r2SCAN run on Na3Mn2SbO6 (C2/m) finished: formation energy = -1.88 eV/atom
r²SCAN+rVV10 run on K2Co2O5 (C2/m) finished: formation energy = -1.37 eV/atom
r2SCAN run on Sr3Zn5Al (P-62m) finished: formation energy = -0.24 eV/atom
r²SCAN+U run on trigonal manganese pyroantimonate finished: formation energy = -1.81 eV/atom
r2SCAN run on Tl4PtS2Cl2 (Pbam) finished: formation energy = -0.76 eV/atom
PBE run on Ta5Co3 (I4/mcm) finished: formation energy = -0.15 eV/atom
r2SCAN run on BaEuZn2Si2 (P-3m1) finished: formation energy = -0.52 eV/atom
r²SCAN+rVV10 run on Rb4Cu4Br7Cl4 (P4/mmm) finished: formation energy = -1.21 eV/atom
PBE run on SrDyRh2 (Fm-3m) finished: formation energy = -0.40 eV/atom
r2SCAN run on SrIr3Ge2 (P6/mmm) finished: formation energy = -0.56 eV/atom
PBE run on UZrN2 (R-3m) finished: formation energy = -1.54 eV/atom
r2SCAN run on Mo3Se2I2 (R3) finished: formation energy = -0.48 eV/atom
r²SCAN+rVV10 run on Rb2Ag2GeSe4 (Ibam) finished: formation energy = -0.73 eV/atom
r²SCAN+U run on Ba2CrUO6 (Fm-3m) finished: formation energy = -3.29 eV/atom
r²SCAN+rVV10 run on sodium triborate (NaB3O5) (P21) finished: formation energy = -2.56 eV/atom [experimental value: Na2B6O10 (phase not stated): formation enthalpy = -1094.7 kcal/mol, or -2.6373 eV/atom (polycrystal, 298 K, solution calorimetry)]
r²SCAN+rVV10 run on LiLuTe2 (P63mc) finished: formation energy = -1.46 eV/atom
vdW-DF-cx run on Cs3LiPt2Se4 (Immm) finished: formation energy = -0.94 eV/atom
r2SCAN run on BaInPb (P63/mmc) finished: formation energy = -0.67 eV/atom
r2SCAN run on Na3Pd2Hg3 (I-42d) finished: formation energy = -0.23 eV/atom
HSE06 run on LuBiF6 (P312) finished: formation energy = -3.29 eV/atom
r2SCAN run on ScAlSi (Pnma) finished: formation energy = -0.59 eV/atom
r2SCAN run on ScNiP (P-62m) finished: formation energy = -1.23 eV/atom
r²SCAN+U run on vanadium dioxide(B) (C2/m) finished: formation energy = -2.46 eV/atom [experimental value: VO2 (P21/c): formation enthalpy = -2.49 eV/atom (298 K)]
r2SCAN run on Mg2Al2O5 (P21) finished: formation energy = -3.08 eV/atom
r²SCAN+U run on Li11Co6O16(O2) (P1) finished: formation energy = -1.54 eV/atom
r²SCAN+rVV10 run on Rb2PtTe2 (Immm) finished: formation energy = -0.94 eV/atom
r2SCAN run on W3ReB4 (Amm2) finished: formation energy = -0.29 eV/atom
PBE run on Rh2PtAl4 (P4/mmm) finished: formation energy = -0.92 eV/atom
PBE run on KSnSb (P63mc) finished: formation energy = -0.33 eV/atom
r²SCAN+D4 run on SbOF3 (P-1) finished: formation energy = -2.12 eV/atom
r2SCAN run on ErRhZn (Pnma) finished: formation energy = -0.80 eV/atom
r²SCAN+rVV10 run on manganese chromate (MnCrO4) (I41md) finished: formation energy = -2.14 eV/atom